Calculations on a sheet of GeBiSbTe3Se with PET-OMAD-S (machine-learned potential) (remark: doubtful: the cell and its end members may not have kept one structure) yield a ΔE_mix vs. isostructural 2D GeBiSbTe4 and 2D GeBiSbSe4 of -0.073 meV atom⁻¹.
With DFT (PBEsol), we obtain for a two-dimensional structure of GeBiSbTeSe3 (remark: doubtful: it includes the strain energy of another functional's geometry) a ΔE_mix vs. isostructural 2D GeBiSbTe4 and 2D GeBiSbSe4 of 7.160 meV atom⁻¹.
With PW91, we obtain for a two-dimensional structure of GeBiSbTe2Se2 (remark: doubtful: it includes the strain energy of another functional's geometry) a ΔE_mix vs. isostructural 2D GeBiSbTe4 and 2D GeBiSbSe4 of 19.03 meV atom⁻¹.